[HISS] fluorine substituting for oxygen in amorphous indium gallium oxide with In:Ga = 1:5, at an O site originally bonded to Ga at 1.85 Å, Ga at 1.85 Å, Ga at 1.89 Å (remark: a learned potential made the glass; not checked against measurements; one site in one model; one of its charges may have a lower form; the ion has left its site, so it's more like an interstitial near a neutral vacancy; includes a lasting rearrangement of the glass): (+/-) level's depth below the conduction band minimum = -0.18 eV
[r2SCAN meta-GGA] Sn_In with added F near the a-HfO2/a-In2O3 interface, 3.0 Å into the amorphous In2O3 from interface 1 (remark: one site in one model; not checked against measurements): Eb(F) at constant q = +1 (vs. free F atom, Eb > 0 means bound) = 2.60 eV, Eb(F) at EF = midgap of a-In2O3 (vs. free F atom, Eb > 0 means bound) = 3.03 eV, binding energy with respect to atomic F (positive = exothermic binding) at EF = EC of amorphous In2O3 = 3.59 eV